dimerized Si₀.₅Ge₀.₅(100) (2×1) with one Cl adsorbed on every dimer atom, one impact of a neutral 50 eV Ar atom, incident at 75° from the normal, on a line that passes 1.85 Å from Cl 1.9 Å above the top and 1.08 Å from Cl 2.0 Å above the top, slab at 0 K by r2SCAN molecular dynamics (remark: the error in the total energy is over a tenth of the energy lost; one trajectory, not a mean) => total kinetic energy of the atoms remaining at the end of the 596 fs trajectory 2.40 eV, ΔE_pot at end of run (596 fs) 2.19 eV, E_diss (damping into the surrounding solid, end of the 596 fs run) 3.08 eV
clean Si(100) surface with the p(2×2) buckled-dimer reconstruction, one impact of a neutral 50 eV Ar atom, incident at 55° from the normal, on a line that passes 0.80 Å from Si at the top and 1.31 Å from Si 1.4 Å below the top, slab at 0 K by r2SCAN molecular dynamics (remark: one trajectory, not a mean) => total kinetic energy of the atoms remaining at the end of the 529 fs trajectory 3.49 eV, ΔE_pot at end of run (529 fs) 9.72 eV, E_diss (damping into the surrounding solid, end of the 529 fs run) 15.06 eV
bare Cu(100) surface, one impact of a neutral 25 eV Ar atom, 0 K slab, normal-incidence trajectory whose line lies 0.95 Å and 1.75 Å from two Cu atoms at the top by r2SCAN molecular dynamics (remark: one trajectory, not a mean) => total kinetic energy of the atoms remaining at the end of the 213 fs trajectory 5.93 eV, ΔE_pot at end of run (213 fs) 6.44 eV, E_diss (damping into the surrounding solid, end of the 213 fs run) 9.27 eV
bare monoclinic HfO₂(1̄11) slab, one impact of a neutral 50 eV Ar atom, incident at 75° from the normal, on a line that passes 0.52 Å from O at the top and 1.84 Å from Hf 0.9 Å below the top, slab at 0 K by r2SCAN molecular dynamics (remark: one trajectory, not a mean) => total kinetic energy of the atoms remaining at the end of the 294 fs trajectory 11.45 eV, ΔE_pot at end of run (294 fs) 9.13 eV, E_diss (damping into the surrounding solid, end of the 294 fs run) 8.32 eV
rearranged amorphous Si₃N₄ with F and NH, one impact of a neutral 50 eV Ar atom, incident at 55° from the normal, on a line that passes 0.90 Å from H 0.7 Å above the top and 0.89 Å from N at the top, slab at 0 K by r2SCAN molecular dynamics (remark: one trajectory, not a mean; a learned potential made the glass) => total kinetic energy of the atoms remaining at the end of the 310 fs trajectory 7.64 eV, ΔE_pot at end of run (310 fs) 14.87 eV, E_diss (damping into the surrounding solid, end of the 310 fs run) 17.99 eV
a-SiO₂ (free OH areal density 1.4 nm⁻²), one impact of a neutral 50 eV Ar atom, incident at 55° from the normal, on a line that passes 1.36 Å from O 3.6 Å below the top and 1.60 Å from O 4.2 Å below the top, slab at 0 K by r2SCAN molecular dynamics (remark: the total energy wasn't well conserved; one trajectory, not a mean; a learned potential made the glass) => total kinetic energy of the atoms remaining at the end of the 535 fs trajectory 7.78 eV, ΔE_pot at end of run (535 fs) 11.05 eV, E_diss (damping into the surrounding solid, end of the 535 fs run) 32.35 eV